Computed values

Q: What does r2SCAN give for Al3Ru in #136?
A: The strong optical absorption onset E_onset at 10 μm⁻¹ is 1.205 eV, the reflectance (589 nm) is 43.81 %, the refractive index at 193 nm is 1.527 and the k (193 nm) is 2.617.

Task: estimate the PBEsol result for CaEuFe4Si4 in Cmmm.
Answer: average DOS within approximately ±0.4 eV of the Fermi level 1.487 states/eV per atom, degree of spin polarisation around E_F 21.14 %, G_VRH 58.47 GPa, VRH-averaged elastic modulus E 151.1 GPa, frequency of the highest optical mode at Γ in the computed cell 415.1 cm⁻¹ and maximum local spin moment 6.560 μB

Q: What does SOGGA give for Si on the Ga site (SiGa) in ordered Ba0.5Sr0.5PdGa in #164 (sublattice concentration 1/8)?
A: The average DOS within approximately ±0.4 eV of the Fermi level is 0.735 states/eV per atom.

Task: estimate the HSE06 result for Au3Pd4Y in #51.
Answer: average DOS within approximately ±0.4 eV of the Fermi level 0.242 states/eV per atom

Task: estimate the PBEsol result for rocksalt neodymium mononitride(110) surface (thickness t = 8.8 Å).
Answer: average nearest-neighbor distance 2.321 Å, z_max − z_min of the slab's atomic positions 6.942 Å and minimum distance between any two atoms 2.245 Å

Task: estimate the HISS result for TiZr3Hf3N7 in #107.
Answer: average DOS within approximately ±0.4 eV of the Fermi level 0.277 states/eV per atom

Q: What does r2SCAN give for In on the Pd site (InPd) (10-fold site) in GaPdHf in #190 (sublattice concentration 1/12)?
A: The average DOS within approximately ±0.4 eV of the Fermi level is 0.353 states/eV per atom.

Q: What does PBEsol give for Al6N4AsP in #8?
A: The cell volume per atom is 13.2 Å3/atom.

Task: estimate the rev-vdW-DF2 result for Sb on the As site (SbAs) in ordered InP0.75As0.25 in #25 (sublattice concentration 1/4).
Answer: calculated energy gap between occupied and unoccupied states 0.088 eV

Q: What does HSE06 give for WCo2 in Fd-3m?
A: The calculated band gap E_g is 0.00 eV.

Task: estimate the r2SCAN result for SnAuBa(11-20) surface in #187 (thickness t = 12.2 Å).
Answer: electron work function 3.41 eV

Q: What does PBEsol give for AlRu4Ta2Ti(11-20) surface in #166 (thickness t = 10.9 Å)?
A: The calculated band gap E_g is 0.00 eV.

Q: What does HSE06 give for stannite copper cadmium tin selenide in #121 (remark: doubtful)?
A: The calculated largest E_g near the Fermi energy is 0.681 eV.
Experiment gives it a band gap of 0.9 eV.

Q: What does SevenNet-l3i5 (machine-learned potential) give for Ga on the Si site (GaSi) (site 1 of 2) in keatite (silicon dioxide) in #96 (sublattice concentration 1/12)?
A: The energy of substitution is 5.23 eV.

Task: estimate the BEEF-vdW result for Ga5N2P2Sb(11-20) surface in #160 (thickness t = 7.3 Å).
Answer: conduction band minimum below the vacuum level 4.54 eV

Q: What does r2SCAN give for SrAlGaS4 in I222 (remark: doubtful)?
A: The conduction-band effective mass is 0.54 mₑ.

Task: estimate the PBEsol result for CdSnZn2Te4 in I-4.
Answer: conduction-band effective mass 0.23 mₑ

Task: estimate the r²SCAN+rVV10 result for Fe substituting for Mn in YCuMnTe3 in Cmcm (1 in 6).
Answer: energy of substitution 1.23 eV

Q: What does vdW-DF3-opt2 give for the neutral Sr vacancy (VSr) (site 3 of 3) in Bi2Sr4O in #11 (28-atom simulation cell, with respect to the elemental phases) (remark: doubtful: it includes the strain energy of another functional's geometry)?
A: The ΔE_f is 3.18 eV.

Task: estimate the MS0 result for the neutral F vacancy (VF) (next to 1 Al) in artroeite (H2PbAlO2F3) (36-atom simulation cell, with respect to the elemental phases) (remark: doubtful: it includes the strain energy of another functional's geometry).
Answer: ΔE_f 5.81 eV

Task: estimate the PBEsol result for ZnBa2NAs in #11.
Answer: bulk modulus 47 GPa

Q: What does MS-B86bl give for Ge on the Al site (GeAl) (site 1 of 2) in Al2InP3 in #146 (sublattice concentration 1/16) (remark: doubtful: it includes the strain energy of another functional's geometry)?
A: The energy of substitution is 2.23 eV.

Task: estimate the GAM result for the (010) surface of ZrCoGa2 in Cmcm (9.4 Å film).
Answer: average DOS within approximately ±0.2 eV of the Fermi level 0.777 states/eV per atom

Q: What does v2-sregTM give for a (100) slab of Bi2In8Au (ca. 8 Å thick, in the ordered crystal's own setting, outermost In sites occupied by Ag)?
A: The electron work function is 4.07 eV.

Task: estimate the HISS+SOC result for Hf2CN4(10-11) surface in #164 (thickness t = 11.3 Å).
Answer: ionisation energy 6.63 eV

Task: estimate the r2SCAN result for neutral H in an interstitial position (H_i) in RhRuLaAs2 in #119 (supercell size: 25 atoms).
Answer: average DOS within approximately ±0.4 eV of the Fermi level 0.502 states/eV per atom

Q: What does vdW-DF-cx give for the (110) surface of ScAu2Al in Fm-3m (6.9 Å film) (remark: doubtful)?
A: The average DOS within approximately ±0.2 eV of the Fermi level is 0.542 states/eV per atom.

Task: estimate the r2SCAN result for a (100)-oriented surface of HgSe (mercuric selenide) in #31 (thickness t = 7.9 Å) (remark: doubtful: it includes the strain energy of another functional's geometry).
Answer: surface energy γ 0.00 J m⁻²

Q: What does PBEsol give for RuV2Ti(110) surface in #216 (thickness t = 10.6 Å)?
A: The average DOS within approximately ±0.2 eV of the Fermi level is 1.172 states/eV per atom.

Q: What does PBEsol+DMFT give for CoFeMnV in #216?
A: The largest long-lived d-shell local moment in the paramagnetic state is 2.090 μB and the largest instantaneous d-shell moment m_inst is 2.782 μB.

Q: What does HSE06@PBE give for a freestanding sheet of Sn3S4Se2 in #12 (number of layers: 1)?
A: The conduction band minimum below the vacuum level is 4.95 eV.

Q: What does r2SCAN give for the (100) surface of GaAs in P42/mnm (10.4 Å film)?
A: The ionisation energy is 5.27 eV.
In the lab, GaAs (F-43m) shows an ionisation energy of 5.54 eV ((100) face, average over various surface reconstructions).